Calculated properties

| Formula | Space group | System | experimental value | Functional | Result |
|---|---|---|---|---|---|
| tetragonal AlGaZnTe₄ | I4̄, No. 82 | - | - | HSE06 | calculated energy band gap 2.02 eV |
| tetragonal IrCaBaH₅ | P4/nmm, No. 129 | - | - | r²SCAN | theoretical density 5.53 g/cm^3; cohesive energy 3.53 eV atom⁻¹ |
| double perovskite ReMnCa₂O₆ | P2₁/c, No. 14 | - | - | HSE06 | calculated smallest direct gap 1.30 eV |
| KY2CuSe4 | Cmcm | - | - | HSE06 | calculated smallest direct gap 1.90 eV |
| orthorhombic TaRb₃Te₄ | Cmc2₁, No. 36 | - | - | PBE | atomic volume 45.4 A^3/atom |
| orthorhombic Au₃Na₂CsS₃ | Pmma, No. 51 | - | - | PBEsol | calculated energy band gap 1.76 eV |
| Cs2HgF4 | I4/mmm | - | - | r²SCAN | compression modulus 34 GPa |
| tetragonal Ni₅Rb₂Se₅ | I4/m, No. 87 | u: 8.0, double counting: fixed, kelvin: 600 | - | PBEsol+DMFT at 600 K with U = 8 eV and a fixed double counting | magnetic-ion PDOS normalized to the total DOS at the poorer DMFT gap edge (0 when the gap is absent or determined by a wide band) 0.0 % |
| orthorhombic VTiGdN₄ | Amm2, No. 38 | - | - | r²SCAN | net magnetization 0.99 μ_B/atom |
| U4RhGa12 | Im-3m | - | - | r²SCAN | theoretical density 9.90 g/cm^3; ΔE vs. competing phases -40 meV atom⁻¹; cohesive energy 4.11 eV atom⁻¹; DOS at EF 0.28 per eV per atom |
| rhombohedral SnInCo₂Fe₂Ti₂ | R3̄m, No. 166 | - | - | r²SCAN | theoretical density 8.16 g/cm^3; cohesive energy 4.41 eV atom⁻¹; DOS at EF 0.475 per eV per atom |
| MnFeSbO6 | P42nm | - | - | r2SCAN+rVV10 | net magnetization 0.00 μ_B/atom |
| orthorhombic InOCl | Pmmn, No. 59 | - | density 4.64 g/cm³ | optB86b-vdW | theoretical density 4.66 g/cm^3; ΔE vs. competing phases -4 meV atom⁻¹ |
| C15 Ir₂Sc | - | - | - | PBE | G 101 GPa; E-modulus 263 GPa |
| V2CH | P3m1 | - | - | r²SCAN | calculated energy band gap 0.00 eV |
| monoclinic NpAsTe | P2₁/m, No. 11 | - | - | r²SCAN | highest magnetic moment on any atom 3.72 μ_B; saturation magnetization 0.00 T; Fermi-level spin polarization magnitude 0.0 %; energetic preference for ferromagnetism over the lowest-lying alternative ordering -177 meV per magnetic atom |